Computed values

formula & space group & system & method & result \\
\hline
monoclinic PdPtGeSi & Pm & at 2.5 GPa & PBE & atomic volume 15.7 Å3/atom \\
tetragonal Zn$_4$SeTe$_3$ & I$\bar{4}$2m & - & HSE06 & calculated band gap 2.10 eV \\